Simulation summary

compound  space group  system  theory  remark  electron effective mass [m_e]  measured
ZnTe  F-43m  -  DFT (r2SCAN)  -  0.11  electron mass 0.12 m_e (average weighted mass)
Al7PAs2Sb4  R3m, No. 160  -  r²SCAN+D4  -  0.18  -
SrZnTi2N4  P4mm, No. 99  -  r²SCAN-L  doubtful: the gap is so narrow that the bands may be inverted  0.46  -
Ba3SrNb2O9  P-3m1, No. 164  +2.4% uniaxial strain parallel to [11-20]  MS-PBEl  doubtful: the result may have an error that comes from the set-up or the analysis  0.88  -
SiO2  P6322, No. 182  -2.4% uniaxial strain parallel to [11-20]  DFT (PBEsol)  -  0.56  SiO2 (amorphous): electron mass 0.5 m_e (film, tunnelling effective mass, thermally grown thin oxide, Fowler-Nordheim tunnelling)
AgC2N3  Cmcm  -  TASK  -  0.45  -
CsRbNa2Cd2O4  C2  +2.4% biaxial strain in the (001) plane  DFT (r2SCAN)  -  0.34  -
tetragonal scheelite BiVO4  I41/a, No. 88  -  WC  -  1.02  -
Cs3NaPd2H4  Amm2  -  DFT (r2SCAN)  -  0.36  -
CCl3F3Si  C2/m  -  DFT-LDA  -  1.26  -
C7H6N4O  P-1, No. 2  -  HSE06+D3(BJ)  doubtful  4.62  -
PdSBr  C2/m, No. 12  -  TASK  doubtful  0.75  -
C8H18N2O4  C2/m, No. 12  under 4 GPa pressure  vdW-DF  doubtful  2.33  -
Bi2Sb2S3Te3  P2/m, No. 10  -  r²SCAN+D3(BJ)  doubtful: the gap is so narrow that the bands may be inverted  0.13  -
TiZrO4  C2/m, No. 12  -  v2-sregTM  doubtful  3.54  -
SrPbW2O8  I-4, No. 82  keeping the BaSrW2O8 lattice  DFT (r2SCAN)  -  1.35  -
CdSnP2  P-4m2, No. 115  -  rSCAN  -  0.04  CdSnP2 (chalcopyrite, I-42d): electron mass 0.036 m_e (300 K)
Cu2CdSiSe4  Pmn21, No. 31  -  DFT (r2SCAN)  -  0.12  -
CsKCa2As2  P4mm  -  DFT (PBEsol)  -  0.23  -
C4O2Se4  P21/c  -  TASK  -  3.53  -
HgGa2SSe3  P1, No. 1  -  mBJ  -  0.21  -
C16H11ClO  P1  -  r²SCAN+D3(BJ)-ATM  doubtful  6.01  -
TlNiAlF6  P312, No. 149  -  hybrid DFT (HSE06)  -  4.63  -
TaNb2VO10  Cm  at 4 GPa  DFT (PBEsol)  -  0.64  -